Calculated properties

AlH3(N(CH3)3) adsorbed on Al/Sc-terminated Al3Sc(111) precovered with 3.0 (Cp) per nm² (2.03 nm² cell) was studied in rev-vdW-DF2 (remark: the surface itself rearranges; may include a further rebuilding of the surface), where its shortest adsorbate-to-substrate Al–Sc bond distance equals 3.11 Å, its shortest adsorbate-to-substrate H–Sc bond distance equals 1.99 Å, its adsorbate Al–N bond length equals 2.10 Å, its adsorbate C–N bond length equals 1.48 Å and its maximum Al-H bond length within the adsorbate equals 1.66 Å.